| formula | symmetry | case | method | isotropic hyperfine interaction with the oxygen-17 nucleus [MHz] | electron–nuclear dipolar coupling constant T for ¹⁷O (A∥ = A<sub>iso</sub> + 2T) [MHz] | nuclear quadrupole coupling constant of ¹⁷O [MHz] | Voronoi atomic spin population ρ [electrons] |
|---|---|---|---|---|---|---|---|
| alpha-quartz SiO2 | P3221 | Ga on Si's site next to Ge on Si's site, charge +1, spin 1, about C1 symmetry, nucleus: O with 1 Ge at 1.83 Å and 1 Ga at 1.95 Å, with the most spin | DD-PBE0 on HSE06 geometries | -32.1 | -69.7 | -14.5 | 0.957 |